{"compound": "monoclinic Y₃ScHf₄Ag₄", "space_group": "Cm", "method": "r²SCAN+SOC", "remark": "doubtful: it includes the strain energy of another functional's geometry", "mixing enthalpy with respect to Cmcm ScHfAg and Cmcm YHfAg [meV per atom]": 9.483}